Simulation summary

Task: estimate the SevenNet-0 (machine-learned potential) result for monoclinic MoNbTi₂O₈ (space group C2/m) (biaxially strained by -2% in the (010) plane).
Answer: strain energy 8.419 meV atom⁻¹ and average in-plane stress (σxx + σyy)/2 (tensile > 0) -5.896 GPa